{"formula": "MoP₂", "sg": "P-6m2", "xc": "TM", "average volume per atom [Å3/atom]": 16.0}